AlIn4Sr5 [P4/mmm, No. 123] / DFT-PBEsol (remark: without LO-TO splitting) / highest zone-center phonon frequency: 181 cm-1
indium bismuthide [P4/nmm, No. 129] / DFT-PBE / density of states within about 0.4 eV of the Fermi level: 0.364 states/eV per atom
ZrWSe8 [P422] / PET-OMat-S (machine-learned potential) / lowest optical phonon at the zone centre (negative if imaginary): 95.33 cm⁻¹
NbZr2CN2 [Imm2, No. 44] / WC (remark: doubtful: it includes the strain energy of another functional's geometry) / formation energy: -1.45 eV/atom